First-principles data

HSE06 predicts that the iron-calcium pair (Fe_Ga–Ca_Ga) in GaN (charge -1, spin 5/2, about Cs symmetry, nucleus: Ga with 4 N at 1.94 to 1.96 Å, 3.19 Å from the atom with the most spin, mean of 2 alike) (remark: the isotropic part lacks core polarization) has an A_iso(⁶⁹Ga) of 5.93 MHz and an axial hyperfine coupling constant b of ⁶⁹Ga (with A∥ = a + 2b) of 0.91 MHz.

PBEsol on HSE06 geometries gives Tc on Ga's site in zinc-blende GaP [F-43m] (charge -1, spin 1/2, about C3v symmetry, nucleus: Ga with 4 P at 2.34 to 2.36 Å, 3.79 Å from the atom with the most spin, mean of 3 alike) (remark: rough, as it's sensitive to the k-mesh; the isotropic part lacks core polarization) an A_iso(⁶⁹Ga) of -12.3 MHz and an axial hyperfine coupling constant b of ⁶⁹Ga (with A∥ = a + 2b) of -0.89 MHz.

HSE06 gives the nitrogen-germanium pair (N_O–Ge_Ga) in monoclinic Ga₂O₃ (charge +1, spin 1/2, on the Ga site with 4 O at a mean 1.84 Å and the O site with 3 Ga at a mean 1.87 Å, about C1 symmetry, nucleus: Ga with 3 O at 1.83 to 1.86 Å and 1 N at 1.91 Å, 1.91 Å from the atom with the most spin) (remark: the isotropic part lacks core polarization) an A_iso(⁶⁹Ga) of -103 MHz and an axial hyperfine coupling constant b of ⁶⁹Ga (with A∥ = a + 2b) of 2.22 MHz.

r2SCAN on HSE06 geometries gives the gallium-boron pair (Ga_As–B_Ga) in GaAs (charge +1, spin 1/2, about Cs symmetry, nucleus: Ga with 4 As at 2.45 to 2.48 Å, 6.08 Å from the atom with the most spin, mean of 2 alike) (remark: probably depends on the cell's size; the isotropic part lacks core polarization; in a test radical the isotropic part was over 25% off the all-electron value) an A_iso(⁶⁹Ga) of 18.4 MHz and an axial hyperfine coupling constant b of ⁶⁹Ga (with A∥ = a + 2b) of 5.00 MHz.